Within DD-r2SCANH with spin-orbit coupling, CsNbCl6 in R-3m is found to have a calculated band gap of 4.3 eV. BaBi2Ta2O9 in I4/mmm was studied in HSE06, where its calculated band gap equals 3.4 eV. Within r2SCAN+rVV10, Cs$_{2}$CuF$_{4}$ in Cmce is found to have a calculated band gap of 1.9 eV. ScMn2 in Ama2 was studied in r²SCAN, where its calculated band gap equals 0.0 eV. CuZn$_{2}$GaTe$_{4}$ in I$\bar{4}$2m was studied in HSE06, where its calculated band gap equals 1.8 eV. PbNiF$_{6}$ in R$\bar{3}$ was studied in HSE06, where its calculated band gap equals 2.9 eV. AgYOS in P4/nmm was studied in r2SCAN+D4, where its calculated band gap equals 1.6 eV. Within r2SCAN+D4, lanthanum oxyhydroxide in Pmn2$_{1}$ is found to have a calculated band gap of 4.3 eV.